Computed values

DFT (r2SCAN) gives CuTaS2 (P-3m1) a calculated density of 7.24 g cm⁻³, an energy relative to competing phases of 332 meV per atom, a cohesive energy (E_coh) of 5.07 eV per atom and a density of states at the Fermi level of 0.42 per eV per atom.
r²SCAN+rVV10 predicts that Li₄BaSb₂ (R3̄m, rhombohedral) has a calculated density of 3.95 g cm⁻³, an energy relative to competing phases of -13 meV per atom and a cohesive energy (E_coh) of 2.96 eV per atom.
r²SCAN+rVV10 gives BeAu2O4 (P4/nmm) a formation enthalpy of -1.00 eV per atom.
DFT (r2SCAN) gives Ca₃Al₂O₆ (I4/mmm, tetragonal) a K0 of 150 GPa.
optB86b-vdW gives Cs₂PdBi₂ (Cmce, orthorhombic) a calculated density of 7.12 g cm⁻³, an energy relative to competing phases of 75 meV per atom and a density of states at the Fermi level of 0.06 per eV per atom.
hybrid DFT (HSE06) predicts that Si₅As₆O₂₅ (P1, triclinic) has a calculated direct gap Eg^dir of 4.83 eV.
DFT (r2SCAN) predicts that CsCl-type ScAl has a calculated density of 3.12 g cm⁻³, an energy relative to competing phases of 6 meV per atom, a cohesive energy (E_coh) of 4.28 eV per atom and a density of states at the Fermi level of 0.36 per eV per atom.
DFT (r2SCAN) predicts that SrSc7In8Te16 (C2/m) has a magnetization M of 0.00 μB/atom.
DFT (r2SCAN) gives MnAu₃Sn₄ (Cmce, orthorhombic) a formation enthalpy of -0.10 eV per atom.
DFT (r2SCAN) predicts that Ba₇Al₂Bi (Cmc2₁, orthorhombic) has a V/N of 49.2 Å³/atom.
DFT (r2SCAN) predicts that interstitial He in GdV3O6 (P212121) has an E_bind (single He interstitial) of -0.38 eV, an excess volume of the cell with one added He atom over the pristine cell of 1.2 Å³ and a Δμ_tot of the cell upon incorporation of a single He atom of 0.00 Bohr magnetons.
DFT (PBEsol) gives Nb₂PSe₂ (P6₃/mmc, hexagonal) a magnetization M of 0.00 μB/atom.
DFT (r2SCAN) predicts that Sc₆Hf₆Ti₄C₁₁ (R3̄m, rhombohedral) has a formation enthalpy of -0.82 eV per atom.
DFT (r2SCAN) predicts that CaCo₃As₈O₁₆ (P2/m, monoclinic) has a maximum atomic magnetic moment μ_max of 2.56 Bohr magnetons, a net magnetization of 0.08 T and a FM stabilisation energy against the most favourable competing order of -5 meV per magnetic atom.
DFT (r2SCAN) predicts that the (001) surface of OsIr2 (Cmcm) has a work function of 5.54 eV.
DFT (r2SCAN) gives V₃Re₄N₆ (P6̄m2, hexagonal) a magnetization M of 0.00 μB/atom.
DFT (r2SCAN) gives Mg₆Rh (Cmcm, orthorhombic) a magnetization M of 0.00 μB/atom.
the study of doping limits (r²SCAN, against HSE06's band edges) gives LiLa₂CuO₂Se₂ (P4̄m2, tetragonal) a p-type Fermi level limit above Ev of -0.63 eV and an n-type pinning energy below the CBM of 1.94 eV.
DFT (r2SCAN) gives Cs₂B₃C₁₃ (Pmm2, orthorhombic) a magnetization M of 0.00 μB/atom.
Experiment gives V2O5 (Pmmn) a bulk modulus of 50 GPa. r²SCAN+U predicts that V₂O₅ (Pnnm, orthorhombic) has a K0 of 46 GPa.
DFT (r2SCAN) gives Ni6Ag3Cd2In13 (Amm2) a calculated density of 8.50 g cm⁻³, an energy relative to competing phases of 23 meV per atom, a cohesive energy (E_coh) of 3.05 eV per atom and a density of states at the Fermi level of 0.37 per eV per atom.
r²SCAN+rVV10 predicts that the (21-31) surface of KBe6I13 (R-3) has a surface energy per unit area of 0.26 J/m².
DFT (PBEsol) gives Ti3NbC2N2 (R-3m) a formation enthalpy of -1.35 eV per atom.
DFT (r2SCAN) gives CsAsF₆ (R3̄m, rhombohedral) a K0 of 13 GPa.